Calculated properties

Task: estimate the r2SCAN + T-matrix and Boltzmann transport result for a Ni interstitial in rutile SnO2 (P42/mnm) (charge state +2, 2 unpaired electrons, free-carrier scattering neglected, defect concentration 1 × 10²⁰ cm⁻³, directionally averaged) (remark: this method missed its lab check on dopants that give free carriers; the defect's scattering is probably a little low; leaves out scattering by the defect's spin or reorientation).
Answer: LTC at 300 K with the defect modelled as massless and altering only the interatomic force constants 34.1 W m⁻¹ K⁻¹

Q: What does HSE06 (partly with r2SCAN force constants) + T-matrix and Boltzmann transport give for an Au interstitial in zincblende GeSi (ordered model, q = +1, n_def = 1×10²⁰ cm⁻³, without phonon-carrier scattering) (remark: the same calculation in r2SCAN missed its lab check on dopants that give free carriers; may not be converged in the phonon mesh; the real, disordered material conducts heat much less well; rough, as an atom is too loosely held to be harmonic)?
A: The 300 K lattice thermal conductivity with phonon MFPs boundary-limited to 20 nm is 6.99 W m⁻¹ K⁻¹, the 300 K lattice thermal conductivity with phonon MFPs boundary-limited to 100 nm is 12.4 W m⁻¹ K⁻¹ and the 300 K lattice thermal conductivity with phonon MFPs boundary-limited to 1000 nm is 18.0 W m⁻¹ K⁻¹.

Task: estimate the r2SCAN + T-matrix and Boltzmann transport result for Mn on Ga's site in zinc-blende GaSb (F-43m) (charge -1, 5 unpaired electrons, no free-carrier scattering) (remark: this method missed its lab check on dopants that give free carriers; the defect's scattering is probably a little low; leaves out scattering by the defect's spin or reorientation).
Answer: lattice contribution to the thermal conductivity at 300 K with 1 × 10¹⁷ defects per cm³ 36.2 W m⁻¹ K⁻¹, lattice thermal conductivity at 300 K for a defect concentration of 1 × 10¹⁸ cm⁻³ 35.9 W m⁻¹ K⁻¹, phononic thermal conductivity at 300 K with 1 × 10¹⁹ defects per cubic centimetre 33.2 W m⁻¹ K⁻¹, κ_latt(300 K) at a defect concentration of 1×10²⁰ cm⁻³ 22.3 W m⁻¹ K⁻¹ and lattice thermal conductivity at 300 K for a defect concentration of 1 × 10²¹ cm⁻³ 9.72 W m⁻¹ K⁻¹

Task: estimate the r2SCAN + T-matrix and Boltzmann transport result for Pd incorporated on the Si sublattice in 4H-SiC (P63mc) (4H phase, 1×10²⁰ cm⁻³ defects on Si h sites, charge state +2, without free-carrier scattering, orientationally averaged) (remark: this method missed its lab check on dopants that give free carriers; the defect's scattering is probably a little low).
Answer: κ_lat at 300 K with the defect modeled as a pure force-constant perturbation 259 W m⁻¹ K⁻¹

Task: estimate the PBEsol (partly with r2SCAN force constants) + T-matrix and Boltzmann transport result for Cr incorporated on the In sublattice in GaInZnO4 (R3m) (ordered structure, neutral charge state, 3 unpaired electrons, defect concentration 1×10²⁰ cm⁻³) (remark: the same calculation in r2SCAN missed its lab check; leaves out scattering by the defect's spin or reorientation; the real, disordered material conducts heat much less well).
Answer: phonon thermal conductivity parallel to the c-axis at T = 300 K 16.0 W m⁻¹ K⁻¹

Q: What does PBEsol (partly with r2SCAN force constants) + T-matrix and Boltzmann transport give for a Pt interstitial in AlN (neutral defect, directionally averaged) (remark: the same calculation in r2SCAN missed its lab check; rough, as it's largely extrapolated to long waves)?
A: The lattice thermal conductivity at 300 K for a defect concentration of 1 × 10²¹ cm⁻³ is 15.3 W m⁻¹ K⁻¹.

Task: estimate the r2SCAN + T-matrix and Boltzmann transport result for La on B's site in zinc-blende BP (F-43m) (charge +1, 1 unpaired electron, La relaxed off the site, no free-carrier scattering) (remark: this method missed its lab check on dopants that give free carriers; leaves out scattering by the defect's spin or reorientation; rough, as its electronic state depends on the k-points; rough, as an atom is too loosely held to be harmonic).
Answer: lattice contribution to the thermal conductivity at 300 K with 1 × 10¹⁷ defects per cm³ 467 W m⁻¹ K⁻¹, lattice thermal conductivity at 300 K for a defect concentration of 1 × 10¹⁸ cm⁻³ 431 W m⁻¹ K⁻¹, phononic thermal conductivity at 300 K with 1 × 10¹⁹ defects per cubic centimetre 287 W m⁻¹ K⁻¹ and κ_latt(300 K) at a defect concentration of 1×10²⁰ cm⁻³ 94.5 W m⁻¹ K⁻¹

Q: What does HSE06 (partly with r2SCAN force constants) + T-matrix and Boltzmann transport give for As incorporated on the Si sublattice in β-Si3N4 (P63/m) (1E20 defects/cm3 of charge -3, As shifted off its lattice site (interstitial-like, adjacent vacancy), no phonon scattering by carriers, direction-averaged) (remark: the same calculation in r2SCAN missed its lab check on dopants that give free carriers; the defect's scattering is probably a little low; this method makes the pure crystal's conductivity far too high)?
A: The 300 K lattice thermal conductivity with phonon MFPs boundary-limited to 20 nm is 14.9 W m⁻¹ K⁻¹, the 300 K lattice thermal conductivity with phonon MFPs boundary-limited to 100 nm is 24.7 W m⁻¹ K⁻¹ and the 300 K lattice thermal conductivity with phonon MFPs boundary-limited to 1000 nm is 37.2 W m⁻¹ K⁻¹.

Task: estimate the HSE06 (partly with r2SCAN force constants) + T-matrix and Boltzmann transport result for an As interstitial in baddeleyite-type HfO2 (q = +3, defect density 1×10²⁰ cm⁻³, without phonon-carrier scattering, orientational average) (remark: the same calculation in r2SCAN missed its lab check on dopants that give free carriers; the defect's scattering is probably a little low; the host's anharmonic force constants fit less well than usual).
Answer: 300 K lattice thermal conductivity with phonon MFPs boundary-limited to 20 nm 4.18 W m⁻¹ K⁻¹, 300 K lattice thermal conductivity with phonon MFPs boundary-limited to 100 nm 6.05 W m⁻¹ K⁻¹ and 300 K lattice thermal conductivity with phonon MFPs boundary-limited to 1000 nm 8.36 W m⁻¹ K⁻¹

Task: estimate the PBEsol (partly with r2SCAN force constants) + T-matrix and Boltzmann transport result for Cr on In's site in zinc-blende InP (F-43m) (neutral, 3 unpaired electrons) (remark: the same calculation in r2SCAN missed its lab check; leaves out scattering by the defect's spin or reorientation; rough, as its electronic state depends on the k-points; sensitive to a small gap between the defect's levels).
Answer: lattice contribution to the thermal conductivity at 300 K with 1 × 10¹⁷ defects per cm³ 50.5 W m⁻¹ K⁻¹, lattice thermal conductivity at 300 K for a defect concentration of 1 × 10¹⁸ cm⁻³ 46.2 W m⁻¹ K⁻¹, phononic thermal conductivity at 300 K with 1 × 10¹⁹ defects per cubic centimetre 30.1 W m⁻¹ K⁻¹ and κ_latt(300 K) at a defect concentration of 1×10²⁰ cm⁻³ 11.3 W m⁻¹ K⁻¹

Task: estimate the HSE06 (partly with r2SCAN force constants) + T-matrix and Boltzmann transport result for S incorporated on the O sublattice in monoclinic Ga2O3 (O site of threefold coordination with two octahedrally coordinated Ga neighbors, +2 charge state, S displaced off the site, without free-carrier scattering, orientation-averaged) (remark: the same calculation in r2SCAN missed its lab check on dopants that give free carriers; the defect's scattering is probably a little low).
Answer: lattice contribution to the thermal conductivity at 300 K with 1 × 10¹⁷ defects per cm³ 16.2 W m⁻¹ K⁻¹, lattice thermal conductivity at 300 K for a defect concentration of 1 × 10¹⁸ cm⁻³ 16.2 W m⁻¹ K⁻¹, phononic thermal conductivity at 300 K with 1 × 10¹⁹ defects per cubic centimetre 15.8 W m⁻¹ K⁻¹, κ_latt(300 K) at a defect concentration of 1×10²⁰ cm⁻³ 13.1 W m⁻¹ K⁻¹ and lattice thermal conductivity at 300 K for a defect concentration of 1 × 10²¹ cm⁻³ 7.28 W m⁻¹ K⁻¹

Q: What does HSE06 (partly with r2SCAN force constants) + T-matrix and Boltzmann transport give for Ru on Ga's site in zinc-blende GaP (F-43m) (charge +1, no free-carrier scattering, 1e20 defects/cm³) (remark: the same calculation in r2SCAN missed its lab check on dopants that give free carriers; the defect's scattering is probably a little low; from a small supercell, whose images affect the defect strongly)?
A: The κ_lat at 300 K with the defect modeled as a pure force-constant perturbation is 86.9 W m⁻¹ K⁻¹.